Calculated properties

Formula; System; Theory; Remark; Core-level Zn 2p binding-energy shift (relative to its element's mean in the defect-free film) [eV]
amorphous phase of InGaZnO₄ (3 K/ps quench); "Zn atom (with a share of the trapped electrons; neighbours O at 2.07, 2.12 and 2.16 Å; nearest metal Ga at 2.61 Å; 1.68 Å from the defect) at an O vacancy holding one H (charge -1; as H on metal; the missing O was bonded to 2 Ga and 1 Zn; nearest metals Ga at 1.6 Å, Zn at 1.7 Å, Ga at 2.1 Å, Ga at 3.1 Å and Zn at 3.5 Å)"; r²SCAN ΔSCF; "not checked against measurements; a learned potential made the glass; it may ionize in a larger cell; metals trap two of the electrons, and in HSE06 such forms are almost never as stable as charge +1; without the cell's charged background, about 0.2 eV higher per unit of positive charge"; 0.09